First-principles data

We ran PBEsol on the (211) Cr3Si-type V3As surface and found that its E_surf is 2.51 J/m².